Calculated properties

| crystal | system | functional | remark | result |
|---|---|---|---|---|
| Mo(110) (clean surface) | Cl atom (bonded to 3 Mo of the surface; one of 2 alike) of reacted TaCl5 (split into Cl3Ta (on Mo) and 2 × Cl (on Mo)), coverage 0.89 per nm² | r2SCAN ΔSCF on r2SCAN+rVV10 geometries | its lab check passed, but had no case like this; other products may be lower | Cl 2p3/2 binding energy (referenced to the Fermi level, calibrated to one measured line) 199.43 eV |
| Ir(111) (clean surface) | Cl atom (bonded to Ti) of intact adsorbed TiCl4, coverage 0.98 per nm² | PBEsol ΔSCF on r2SCAN+rVV10 geometries | its lab check passed, but had no case like this | Cl 2p3/2 binding energy (referenced to the Fermi level, calibrated to one measured line) 197.81 eV |
| β-Si₃N₄(0001) (6.0 NH₂/nm², 6.0 NH/nm²) | Cl atom (in Cl4H5HfN3Ta; bonded to Ta; Cl-Ta 2.40 Å) of the adsorbed product of the step Hf-N-H* + TaCl5 → Hf-N-TaCl4* + HCl (earlier: HfCl4 binds at N-H and loses Cl as HCl, then NH3 replaces the grafted group's Cl with NH2, releasing HCl (three times)), coverage 0.67 per nm² | HSE06 ΔSCF on r2SCAN+rVV10 geometries | its lab check passed, but had no case like this; the product may have lower forms | Cl 2p3/2 binding energy (referenced to the vacuum level of the adsorbate-free surface, calibrated to one measured line) 201.26 eV |
| bare RuAl(110) | Cl atom (bonded to Ta, and to Ru of the surface; one of 4 alike) of intact adsorbed TaCl5, coverage 1.00 per nm² | PBEsol ΔSCF on r2SCAN+rVV10 geometries | its lab check passed, but had no case like this; at best metastable, as a reacted form is lower | Cl 2p3/2 binding energy (referenced to the Fermi level, calibrated to one measured line) 198.86 eV |
| amorphous HfO2 with 6.7 OH per nm² | Cl atom (bonded to Mo; one of 2 alike) of intact adsorbed MoOCl4, coverage 0.84 per nm² | PBEsol ΔSCF on r2SCAN+rVV10 geometries | its lab check passed, but had no case like this; one small patch, and a learned potential made the glass; at best metastable, as a reacted form is lower; a bond of the surface opens; less sure, as electrons probably drifted into a level that the hole pulls down | Cl 2p3/2 binding energy (referenced to the vacuum level of the adsorbate-free surface, calibrated to one measured line) 203.26 eV |
| a-Al₂O₃ functionalized with OH at 7.2 groups/nm² | Cl atom (bonded to Ga; accepting an H bond from O; one of 3 alike) of intact adsorbed GaCl3, coverage 0.90 per nm² | HSE06 ΔSCF on r2SCAN+rVV10 geometries | its lab check passed, but had no case like this; one small patch, and a learned potential made the glass; the surface is metastable, as it has a lower form; a bond of the surface opens | Cl 2p3/2 binding energy (referenced to the vacuum level of the adsorbate-free surface, calibrated to one measured line) 204.24 eV |
| (-111)-oriented monoclinic ZrO₂ after surface hydroxylation (4.5 × 10¹⁴ OH/cm² in bridging sites) | Cl atom (in C3H7Cl2Si; bonded to Si, and to Zr of the surface; Cl-Si 2.20 Å, Cl-surface Zr 2.74 Å) of reacted Si(nPr)Cl3 (split into C3H7Cl2Si (on O and Zr) and Cl (on Zr)), coverage 0.75 per nm² | r2SCAN ΔSCF on r2SCAN+rVV10 geometries | its lab check passed, but had no case like this; other products may be lower | Cl 2p3/2 binding energy (referenced to the vacuum level of the adsorbate-free surface, calibrated to one measured line) 204.36 eV |
| bare Ru(0001) | Cl atom (bonded to W, and to 2 Ru of the surface; one of 2 alike) of intact adsorbed WCl5, coverage 0.99 per nm² | r2SCAN ΔSCF on r2SCAN+rVV10 geometries | its lab check passed, but had no case like this; at best metastable, as a reacted form is lower | Cl 2p3/2 binding energy (referenced to the Fermi level, calibrated to one measured line) 198.92 eV |
| TiN(111) with a mixed O/OH termination (O:OH = 2:1) filling all sites of the next N layer | Cl atom (bonded to B; accepting an H bond from O; one of 3 alike) of intact adsorbed BCl3, coverage 1.08 per nm² | RPBE ΔSCF on r2SCAN+rVV10 geometries | its lab check passed, but had no case like this; an idealized termination | Cl 2p3/2 binding energy (referenced to the Fermi level, calibrated to one measured line) 199.32 eV |
| Co(0001) (clean surface) | Cl atom (in Cl2Si; bonded to Si; one of 2 alike) of reacted SiCl4 (split into Cl2Si (on Co) and 2 × Cl (on Co)), coverage 1.19 per nm² | r2SCAN ΔSCF on r2SCAN+rVV10 geometries | its lab check passed, but had no case like this; other products may be lower | Cl 2p3/2 binding energy (referenced to the Fermi level, calibrated to one measured line) 198.97 eV |
| α-cristobalite SiO₂(101) with 4.9 Q³ silanols/nm² | Cl atom (in Cl3HMoS; bonded to Mo; one of 3 alike) of the adsorbed product of the step O-MoCl4* + H2S → O-MoCl3(SH)* + HCl (earlier: MoCl5 binds at O-H and loses Cl as HCl), coverage 0.61 per nm² | HSE06 ΔSCF on r2SCAN+rVV10 geometries | its lab check passed, but had no case like this; the product may have lower forms | Cl 2p3/2 binding energy (referenced to the vacuum level of the adsorbate-free surface, calibrated to one measured line) 204.91 eV |
| bare Cu(111) | Cl atom (bonded to P; one of 3 alike) of intact adsorbed PCl3, coverage 1.14 per nm² | PBEsol ΔSCF on r2SCAN+rVV10 geometries | its lab check passed, but had no case like this; at best metastable, as a reacted form is lower | Cl 2p3/2 binding energy (referenced to the Fermi level, calibrated to one measured line) 199.23 eV |
| uncovered, distorted (100) face of TaN in its cubic phase | Cl atom (bonded to Ta of the surface) of reacted SiMe3Cl (split into C3H9Si (on Ta) and Cl (on Ta)), coverage 0.65 per nm² | RPBE ΔSCF on r2SCAN+rVV10 geometries | its lab check passed, but had no case like this; the thin slab distorts; the surface is metastable, as it has a lower form; the slab is probably too thin, so it may be 0.4 eV off; other products may be lower | Cl 2p3/2 binding energy (referenced to the Fermi level, calibrated to one measured line) 198.47 eV |
| Al(111) (clean surface) | Cl atom (bonded to Si, and to Al of the surface; one of 2 alike) of intact adsorbed SiH2Cl2, coverage 0.91 per nm² | r2SCAN ΔSCF on r2SCAN+rVV10 geometries | its lab check passed, but had no case like this; partly dissociated, with a bond stretched by over 18%; at best metastable, as a reacted form is lower | Cl 2p3/2 binding energy (referenced to the Fermi level, calibrated to one measured line) 198.85 eV |
| adsorbate-free (111) surface of CoSi₂ with Si/Co/Si as its top three atomic layers | Cl atom (in Cl3Ti; bonded to Ti, and to Si of the surface; one of 2 alike) of reacted TiCl4 (split into Cl3Ti (on Co and Si) and Cl (on Co and Si)), coverage 0.91 per nm² | PBEsol ΔSCF on r2SCAN+rVV10 geometries | its lab check passed, but had no case like this; other products may be lower | Cl 2p3/2 binding energy (referenced to the Fermi level, calibrated to one measured line) 198.77 eV |
| bare NiAl(110) | Cl atom (bonded to Ti, and to Al of the surface; one of 4 alike) of intact adsorbed TiCl4, coverage 1.08 per nm² | RPBE ΔSCF on r2SCAN+rVV10 geometries | its lab check passed, but had no case like this | Cl 2p3/2 binding energy (referenced to the Fermi level, calibrated to one measured line) 198.75 eV |
| Rh(111) (clean surface) | Cl atom (in Cl2Si; bonded to Si, and to Rh of the surface) of reacted SiH2Cl2 (split into Cl2Si (on Rh) and 2 × H (on Rh)), coverage 1.01 per nm² | r2SCAN ΔSCF on r2SCAN+rVV10 geometries | its lab check passed, but had no case like this; other products may be lower | Cl 2p3/2 binding energy (referenced to the Fermi level, calibrated to one measured line) 198.83 eV |
| W(110) (clean surface) | Cl atom (in Cl2MoO; bonded to Mo, and to W of the surface) of the adsorbed product of the step MoO2Cl2 → MoOCl2* + O*, coverage 0.88 per nm² | r2SCAN ΔSCF on r2SCAN+rVV10 geometries | its lab check passed, but had no case like this; the product may have lower forms | Cl 2p3/2 binding energy (referenced to the Fermi level, calibrated to one measured line) 198.61 eV |
| H-terminated Si(100)-(2×1) (one H per dimer atom) | Cl atom (in Cl3Ge; bonded to Ge; one of 3 alike) of reacted GeCl4 (split into Cl3Ge (on Si) and Cl (on Si)), coverage 0.85 per nm² | r2SCAN ΔSCF on r2SCAN+rVV10 geometries | its lab check passed, but had no case like this; other products may be lower | Cl 2p3/2 binding energy (referenced to the vacuum level of the adsorbate-free surface, calibrated to one measured line) 203.65 eV |
| AlN(10-10) (clean surface) | Cl atom (in ClH2Si; bonded to Si, and to Al of the surface) of reacted SiH2Cl2 (split into ClH2Si (on Al and N) and Cl (on Al)), coverage 1.08 per nm² | PBEsol ΔSCF on r2SCAN+rVV10 geometries | its lab check passed, but had no case like this; other products may be lower | Cl 2p3/2 binding energy (referenced to the vacuum level of the adsorbate-free surface, calibrated to one measured line) 205.00 eV |
| MgO(100) (clean surface) | Cl atom (bonded to Si, and to Mg of the surface; Cl-Si 2.27 Å, Cl-surface Mg 2.55 Å; one of 2 alike) of intact adsorbed Si2Cl6, coverage 0.71 per nm² | HSE06 ΔSCF on r2SCAN+rVV10 geometries | its lab check passed, but had no case like this; a bond of the surface opens | Cl 2p3/2 binding energy (referenced to the vacuum level of the adsorbate-free surface, calibrated to one measured line) 203.26 eV |
| TiO₂(110) (rutile, clean surface) | Cl atom (in Cl3Hf; bonded to Hf) of the adsorbed product of the step HfCl4 → HfCl3* + Cl*, coverage 0.87 per nm² | r2SCAN ΔSCF on r2SCAN+rVV10 geometries | its lab check passed, but had no case like this; the product may have lower forms | Cl 2p3/2 binding energy (referenced to the vacuum level of the adsorbate-free surface, calibrated to one measured line) 204.31 eV |
| a-InGaZnO₄ functionalized with OH at 6.9 groups/nm² | Cl atom (bonded to Zr; accepting an H bond from O; Cl-Zr 2.44 Å) of intact adsorbed ZrCl4, coverage 0.86 per nm² | r2SCAN ΔSCF on r2SCAN+rVV10 geometries | its lab check passed, but had no case like this; one small patch, and a learned potential made the glass; the surface is metastable, as it has a lower form; a bond of the surface opens | Cl 2p3/2 binding energy (referenced to the vacuum level of the adsorbate-free surface, calibrated to one measured line) 202.40 eV |
| bare, unpassivated NiSi(010) (space group No. 62, Pnma setting, b shortest) | Cl atom (bonded to Al, and to Si of the surface) of intact adsorbed AlMe2Cl, coverage 0.89 per nm² | PBEsol ΔSCF on r2SCAN+rVV10 geometries | its lab check passed, but had no case like this; the thin slab distorts; the surface is metastable, as it has a lower form; at best metastable, as a reacted form is lower | Cl 2p3/2 binding energy (referenced to the Fermi level, calibrated to one measured line) 199.41 eV |